Formula & Symmetry & Functional & Result \\
\hline
tetragonal LiBF4 & I4_1/amd & r2SCAN, of the electrons alone, at long wavelengths & birefringence Δn 0.010; RI 1.380 \\
tetragonal Hf3Sb & I-4 & DFT (r2SCAN) & current spin polarization P (majority minus minority) 0.0 %; smallest unscreened plasma frequency for any polarisation direction 1.17 eV; maximum directional plasma frequency ωp,max 1.88 eV; resistivity scaling figure of merit ρ0 × λ 46.2 10⁻¹⁶ Ω m²; ρ × λ (best axis) 29.8 10⁻¹⁶ Ω m²; resistivity–mean free path product along the least favorable axis 63.7 10⁻¹⁶ Ω m² \\